Simulation summary

crystal; space group; system; method; lattice constant a [Å]; lattice constant b [Å]; lattice constant c [Å]; density [g/cm³]; mean distance to the nearest neighbour [Å]; shortest distance from K to its first shell of neighbours [Å]
RbKOsO2F4; Cm; at a pressure of 8 GPa; HSE06 hybrid DFT; 9.502; 5.823; 4.450; 5.704; 2.050; 2.686